Calculated properties

Formula  System  Method  Remark  Result
polar orthorhombic ZrO2 (space group 29) with a cation-site Si fraction of 6.25%  (001) layer under equibiaxial strain of -3%, one Zr30Si2O64 special quasi-random cell, domain-wall-free switching through Pbcm with oxygen displaced across the cation layers  r2SCAN+rVV10  -  volume per cation at the transition state 32.23 Å3; calculated bandgap energy (at the transition state) 4.12 eV
polar orthorhombic Hf0.5Zr0.5O2 (space group 29) with a cation-site Ge fraction of 6.25%  in-plane lattice fixed to the polar phase's (001) plane at -2% biaxial strain, most stable orientation of this phase, one Hf15Zr15Ge2O64 special quasirandom structure  r2SCAN+rVV10  -  cell volume divided by the number of cation sites 33.62 Å3; half the trace of the in-plane stress tensor (tensile positive) 1.3 GPa
t-phase ZrO2 (space group P42/nmc) with 9.38 cation% Sc and 9.38 cation% V  stress-free, Zr26Sc3V3O64 SQS supercell, one configuration  r2SCAN+rVV10  -  cell volume divided by the number of cation sites 33.44 Å3
Sc-doped monoclinic Hf0.5Zr0.5O2 (P21/c) with Sc on 6.25% of cation sites and charge-compensating vacancies on 1.56% of O sites  in-plane lattice fixed to the polar phase's (111) plane at +3% biaxial strain, most stable orientation of this phase, one Hf15Zr15Sc2O63 special quasirandom structure  r2SCAN+rVV10  -  cell volume divided by the number of cation sites 33.98 Å3; half the trace of the in-plane stress tensor (tensile positive) 0.4 GPa
polar o-phase of Hf0.5Zr0.5O2 (Pca2₁)  (111) thin film, 0% epitaxial strain, one Hf16Zr16O64 SQS supercell, lowest unconstrained path found for ferroelectric switching of 32 f.u.  r2SCAN+rVV10  -  volume per cation at the transition state 33.37 Å3; calculated bandgap energy (at the transition state) 4.60 eV
polar o-phase of ZrO2 (Pca2₁)  (001) film at -1% in-plane biaxial strain, single-domain switching, cross-plane oxygen motion through Pbcm  r2SCAN+rVV10  -  volume per cation at the transition state 32.78 Å3; calculated bandgap energy (at the transition state) 4.52 eV
o-ZrO2 (Pca21) with 6.25 cation % La filled layer by layer into adjacent cation planes stacked along [001] and compensating vacancies at 1.56% of the O positions  variable-cell relaxation to zero stress, Zr30La2O63 supercell  r2SCAN+rVV10  -  cell volume divided by the number of cation sites 34.53 Å3; mean polar shift of the anions from ideal fluorite positions 0.266 Å
halite-type Al0.67Sc0.33N with yttrium replacing 12.5% of the host cations  stress-free, Al26Sc16Y6N48 SQS supercell, one configuration  r2SCAN+rVV10  -  cell volume divided by the number of cation sites 20.59 Å3
In-doped wurtzite GaN with In on 33.3% of cation sites  (0001) film, +1% epitaxial strain, one Ga32In16N48 SQS supercell  r2SCAN+rVV10  -  cell volume divided by the number of cation sites 25.50 Å3; c/a ratio 1.597; average internal parameter u 0.3806; half the trace of the in-plane stress tensor (tensile positive) 3.6 GPa
V,N-codoped t-Hf0.5Zr0.5O2 (P42/nmc) with 12.5% V on the cation sublattice and 6.25% N on the anion sublattice  stress-free, Hf14Zr14V4O60N4 SQS supercell, one configuration  r2SCAN+rVV10  the tetragonal cell is distorted, and is tetragonal only on average  cell volume divided by the number of cation sites 33.29 Å3
polar orthorhombic (Pca21) HfO2 with Nd on 6.25% of the cation sites and compensating vacancies on 1.56% of the O sites  cell relaxed to zero stress, single Hf30Nd2O63 SQS, lowest-energy polarization inversion path found with no imposed uniformity, 32 f.u.  r2SCAN+rVV10  4f levels left out  volume per cation at the transition state 33.33 Å3; calculated bandgap energy (at the transition state) 3.99 eV
ZrO2 (polar orthorhombic, Pca2_1) co-doped with La on 12.5% and Ce on 6.25% of cation sites, with charge-compensating vacancies on 3.12% of the O sublattice  stress-free, Zr26La4Ce2O62 SQS supercell, one configuration  r2SCAN+rVV10  the polar phase is strongly distorted  cell volume divided by the number of cation sites 35.61 Å3; mean polar shift of the anions from ideal fluorite positions 0.176 Å